First-principles data

DFT (PBE) predicts that hexagonal Ca$_2$Sn (P6$_3$/mmc) has a density of states N(E) averaged over approximately E$_F$ ± 0.4 eV of 0.171 states/eV per atom.
DFT (PBE) predicts that substitutional Pd on the Pt site in trigonal Al$_3$Pt$_2$ (P$\bar{3}$m1) (1 in 12) has a density of states N(E) averaged over approximately E$_F$ ± 0.4 eV of 0.196 states/eV per atom.
DFT (PBEsol) gives substitutional W on the Na site in tetragonal NaSn$_5$ (P$\bar{4}$2$_1$m) (1 in 4) a density of states N(E) averaged over approximately E$_F$ ± 0.4 eV of 0.409 states/eV per atom.
PBE+D3(BJ) gives a neutral S-on-Mo antisite (site 1 of 3) in trigonal Mo$_3$NbS$_7$Se (P3m1) (36-atom cell) a density of states N(E) averaged over approximately E$_F$ ± 0.4 eV of 0.301 states/eV per atom.
DFT (PBEsol) gives substitutional Ga on the Ge site (site 2 of 2) in rhombohedral CGe$_2$Si$_5$ (R3m) (1 in 8) a density of states N(E) averaged over approximately E$_F$ ± 0.4 eV of 0.136 states/eV per atom.
DFT (PBEsol) gives the neutral N vacancy (site 2 of 2) in tetragonal CN$_3$Ti$_4$ (P4/mmm) (32-atom cell) a density of states N(E) averaged over approximately E$_F$ ± 0.4 eV of 0.386 states/eV per atom.
DFT (PBEsol) gives a neutral Ni-on-Si antisite (next to 2 Co and 2 Ni) in orthorhombic Co$_3$NiSi$_8$ (Cmmm) (24-atom cell) a density of states N(E) averaged over approximately E$_F$ ± 0.4 eV of 0.416 states/eV per atom.
rev-vdW-DF2 gives substitutional N on the S site in hexagonal MoS$_2$Te$_2$Ti (P$\bar{6}$m2) (1 in 8) (remark: doubtful) a density of states N(E) averaged over approximately E$_F$ ± 0.4 eV of 0.557 states/eV per atom.
DFT (PBEsol) gives orthorhombic MoN$_2$W (Pmn2$_1$) a density of states N(E) averaged over approximately E$_F$ ± 0.4 eV of 0.363 states/eV per atom.
r2SCAN meta-GGA gives substitutional B on the C site (next to 3 Ge and 1 Si) in triclinic CGeSi$_3$ (P1) (1 in 6) a density of states N(E) averaged over approximately E$_F$ ± 0.4 eV of 0.079 states/eV per atom.
r2SCAN meta-GGA gives zinc-blende BiGa a density of states N(E) averaged over approximately E$_F$ ± 0.4 eV of 0.088 states/eV per atom.
DFT-LDA predicts that substitutional As on the Te site (site 1 of 2) in orthorhombic MoSeTe (Pmn2$_1$) (12.5% As) has a density of states N(E) averaged over approximately E$_F$ ± 0.4 eV of 0.328 states/eV per atom.